Calculated properties

rVV10 predicts that As3PS6 (space group Pm) has an average volume per atom of 22.1 Å³/atom.